Relaxed structures from a DFT study of the aqueous cleavage of the Ga-O bond of Ga(OH)2(H2O)-OSn(OH)3 (a cluster model of an oxide of In, Ga, Zn or Sn, such as IGZO or ITO) by acid hydrolysis with H3O⁺; 3 further explicit waters, hydrolysis

They can include metastable forms and fragments. Learned potentials proposed many of the starting structures.

The products' complex (1 Ga, 16 H, 11 O and 1 Sn atoms, charge +1, singlet), relaxed in B3LYP-D4 in a continuum of water:
29
pbc="F F F"
O -0.155 1.336 0.284
Sn 1.124 -0.25 0.542
O 2.246 -1.914 0.799
O 2.691 1.053 0.36
O -0.568 -1.372 0.908
Ga -2.632 -0.222 -1.899
O -1.106 -0.378 -2.912
O -2.397 -1.692 -0.695
O -4.31 -0.088 -2.573
O 2.926 2.072 2.841
O 1.133 0.162 2.728
O -2.369 1.322 -0.793
O 1.068 -0.633 -1.602
H 0.325 2.139 0.026
H 3.188 -1.69 0.862
H 3.482 0.603 0.022
H -1.026 0.298 -3.603
H -1.582 -1.559 0.018
H -4.501 -0.785 -3.219
H 3.04 1.814 1.888
H 3.758 1.834 3.28
H -0.339 -2.234 1.291
H 0.268 0.422 3.088
H -3.195 -1.937 -0.198
H 1.782 0.9 2.954
H -1.41 1.333 -0.303
H -3.058 1.488 -0.128
H 1.429 -1.504 -1.841
H 0.188 -0.517 -2.124

The reactants' complex (1 Ga, 16 H, 11 O and 1 Sn atoms, charge +1, singlet), relaxed in B3LYP-D4 in a continuum of water:
29
pbc="F F F"
O -0.651 -2.582 -1.467
Sn 1.582 0.43 -0.413
O 3.594 0.352 -0.377
O 1.239 -0.741 -2.031
O -0.54 0.673 -0.409
Ga -1.763 0.234 1.027
O -0.907 -1.054 2.089
O -0.884 1.754 2.14
O -2.52 -1.225 -0.233
O 1.354 -1.231 0.975
O -3.395 1.032 1.278
O 1.504 1.754 1.118
O 1.607 2.182 -1.809
H 1.448 -2.101 0.552
H 3.943 -0.231 -1.069
H 2.065 -1.084 -2.411
H -0.764 -0.736 2.994
H -1.302 2.619 2.003
H -1.818 -1.78 -0.707
H -3.124 -1.848 0.203
H 0.064 -1.939 -1.726
H -0.905 0.441 -1.278
H 0.439 -1.232 1.481
H -4.091 0.577 0.783
H 0.995 2.118 -2.564
H -0.967 -2.969 -2.297
H 2.288 1.698 1.687
H 1.432 3.043 -1.39
H 0.08 1.847 1.849
